| compound | symmetry | case | theory | remark | result |
|---|---|---|---|---|---|
| amorphous Ga-Zn-O with Ga:Zn = 2:1 | - | Ga atom (bonded to 4 O; 2.96 Å from the defect) at an O vacancy holding one H (charge -1; as H on metal; the missing O was bonded to 2 Ga and 1 Zn; nearest metals Zn at 1.8 Å, Ga at 1.8 Å, Ga at 2.4 Å, Ga at 3.0 Å and Ga at 3.2 Å) | LAK on r2SCAN geometries | such values missed their lab check; a learned potential made the glass; it may ionize in a larger cell; metals trap two of the electrons; the sign means little, as η is near 1 | quadrupole coupling C_Q of ⁷¹Ga -18.8 MHz |
| hexagonal GaN | - | pair made of a Mn dopant on a Ga site and a Be dopant on a Ga site, most favourable atomic arrangement for each defect charge | DFT-HSE06 | not checked against measurements | relaxation volume (charge +1, Fermi level at the valence band top) -7.1 Å³; relaxation volume (charge +1, Fermi level at the conduction band bottom) -1.0 Å³; slope of the formation energy with tensile biaxial strain in the (001) plane (charge +1, Fermi level at the valence band top) 177 meV/%; slope of the formation energy with tensile strain under uniaxial stress along [100] (charge +1, Fermi level at the valence band top, minimum over orientations) 53 meV/%; slope of the formation energy with tensile strain under uniaxial stress along [100] (charge +1, Fermi level at the valence band top, maximum over orientations) 63 meV/% |
| product complex of the gas-phase reaction CoCp2 + SiCl(OSiH3)3 → CoCpCl + Si(OSiH3)3(cyclo[CHCHCHCHCH]) | - | doublet; second reactant: a molecular model of a chloride; surface modeled: silica | ωB97X-D3(BJ) | - | Co-C distance (bond that the reaction breaks) 2.15 Å; Co-C Mayer bond order (bond that the reaction breaks) 0.92; Si-Cl distance (bond that the reaction breaks) 3.26 Å; Si-Cl Mayer bond order (bond that the reaction breaks) 0.09; Co-Cl distance (bond that the reaction forms) 2.18 Å; Co-Cl Mayer bond order (bond that the reaction forms) 0.79 |
| amorphous In2O3 (in cells of 150 atoms) | - | - | DFT-r2SCAN | a learned potential made the glass; not checked against measurements | mean electron effective mass 0.179 m_e |
| O vacancy near the amorphous HfO2/amorphous Al2O3 interface | - | 0.9 Å from interface 1 in a-Al2O3, coordinated by 2 Al and 1 Hf | DFT-HSE06 | one site in one model; a lower structure may be missing; this method missed its lab check | transition level above valence band of amorphous HfO2 (+2/0) 3.66 eV; transition level below conduction band of amorphous HfO2 (+2/0) 1.89 eV; transition level above valence band of amorphous Al2O3 (+2/0) 3.78 eV; transition level below conduction band of amorphous Al2O3 (+2/0) 1.66 eV |
| HCN adsorbed on Pt(111) | - | - | RPBE//rev-vdW-DF2 | the same calculation in rev-vdW-DF2 missed its lab check on binding energies | harmonic free energy of adsorption at 10 Pa (200 °C) 0.74 eV; harmonic free energy of adsorption at 10 Pa (300 °C) 0.99 eV; harmonic free energy of adsorption at 10 Pa (400 °C) 1.23 eV |
| SiHI2–H bond-breaking step SiH2I2* → SiHI2* + H* on Si-terminated Mo3Si(110) with 3.7 PF3 nm⁻² preadsorbed | - | 1.35 nm² of surface per periodic cell | rev-vdW-DF2 | the layer rearranges into a higher form than its reference, and a lower one may exist; the saddle is mainly another motion than the bond's breaking | Si-H distance in the transition state (breaking bond) 1.69 Å; magnitude of the transition state's imaginary frequency (rigid slab) 21 cm-1; net Bader charge on the adsorbate in the transition state -0.31 e; zero-point correction to the forward barrier -0.01 eV |
| gaseous Nb(OH)F4 | - | - | ωB97X-D3(BJ) | - | dipole moment 2.24 D |
| 4H-SiC | P63mc, No. 186 | pair made of a Sc dopant on a Si site and a B dopant on a Si site, 4H polytype, charge 0, on the Si site with 4 C at 1.88 to 1.89 Å, atom: C with 1 B at 1.61 Å, 1 C at 1.84 Å, 2 Si at 1.99 to 2.00 Å and 1 Sc at 2.34 Å, 1.6 Å from the defect | PBEsol ΔSCF on r2SCAN geometries | such values missed their lab check | core-level C 1s binding-energy shift (relative to the same site in the perfect crystal) 1.22 eV; core-level C 1s binding-energy shift (relative to the mean over C's sites in the perfect crystal) 1.20 eV |
| SiH2Cl2 adsorbed on Si-terminated PtSi(011) (axes b < a < c) precovered with 3.8 CH2CHCH2 per nm² | - | 1.58 nm² cell | optB88-vdW//rev-vdW-DF2 | the same calculation in rev-vdW-DF2 missed its lab check on clean surfaces | adsorption energy (negative if bound) -0.57 eV; change in adsorption energy from the clean surface (positive if weaker) -0.11 eV |
| Ru(acac)2(CO)2/HCOOH thermal ALD process for Ru on Ru(10-11) | - | doses: 10 Pa for 2 s then 100 Pa for 10 s, with 5 s purges, acac: acetylacetonate | a mean-field microkinetic model on RPBE//rev-vdW-DF2 (worse than guessing on published processes) | this model missed its lab check; the precursor already loosens a ligand as it lands; the model has no sink for the precursor's carbon, so any that stays limits growth; no growth of Ru; that may be false, as this functional puts deposition too far uphill | net Ru growth per cycle (100 °C) 0.00 atoms/nm²; net Ru growth per cycle (200 °C) 0.00 atoms/nm²; net Ru growth per cycle (300 °C) 0.017 atoms/nm²; net Ru growth per cycle (400 °C) 0.016 atoms/nm² |
| a-HfO2 terminated by OH at an areal density of 6.7 nm⁻² | - | band of the bend of OH bonded to two Hf (the highest in wavenumber of 4 such; one mode per cell) at the reacting site after the step O-H* + HfCl4 → O-HfCl3* + HCl, cell covering 1.2 square nanometres | rev-vdW-DF2 | not checked against measurements; one small patch, and a learned potential made the glass; the product may have lower forms | infrared intensity (per cell, field normal to the surface) 49 km/mol |
| amorphous phase of In-Ga-Zn-O with 1:3:2 cation stoichiometry | - | O atom (bonded to 2 In and 1 Ga at 1.87 to 2.23 Å), defect-free quenched configuration #8 | LAK on r2SCAN geometries | such values missed their lab check; a learned potential made the glass | quadrupole coupling C_Q of ¹⁷O 5.37 MHz |
| a-InGaZnO (In:Ga:Zn = 2:3:1) with one O atom replaced by F | - | average over sites, Fermi energy at the conduction band bottom, with respect to ½F2 and ½O2 | HISS | a learned potential made the glass; not checked against measurements | formation energy (charge +1) -0.37 eV |
| α-cristobalite SiO2(101) terminated by 4.9 non-geminal single silanol groups per nm² | - | reaction O-Co(iPr-amd)* + HCOOH → O-Co(O2CH)* + HiPr-amd (co-reactant's ligand exchange; following O-H* + Co(iPr-amd)2 → O-Co(iPr-amd)* + HiPr-amd; the grafted Co is bonded to one O and one OH of the surface; iPr-amd = N,N'-diisopropylacetamidinato), cell cross-section 1.63 nm² parallel to the surface | RPBE//r2SCAN+rVV10 | not checked against measurements; the reference surface isn't in its lowest form; the reference surface relaxed to a lower form | adsorption energy before reaction (negative if bound) -0.20 eV; reaction energy (from the separated reactants to the separated products) -0.50 eV; reaction energy (from the separated reactants to the separated products, at the best site found) -0.63 eV; reaction energy (from the separated reactants to the adsorbed products, before desorption) -0.86 eV; desorption energy of the gaseous product 0.36 eV |
| gas-phase abstraction Sc(Me-amd)Cp2 + CH3 → Sc(CH3NC(CH2)NCH3)Cp2 + CH4 | - | Me-amd: N,N'-dimethylacetamidinate | transition-state theory with Eckart tunneling on PBE0-D3(BJ)//ωB97X-D3(BJ) | not checked against measurements | log10 of the rate constant in cm³ molecule⁻¹ s⁻¹ (100 °C, high-pressure limit) -17.4; log10 of the rate constant in cm³ molecule⁻¹ s⁻¹ (200 °C, high-pressure limit) -16.8; log10 of the rate constant in cm³ molecule⁻¹ s⁻¹ (300 °C, high-pressure limit) -16.4; log10 of the rate constant in cm³ molecule⁻¹ s⁻¹ (400 °C, high-pressure limit) -16.0 |